According to MN15, GaI<sub>4</sub>In<sub>2</sub>Na (P2/m) has a calculated VBM–CBM gap of 2.72 eV.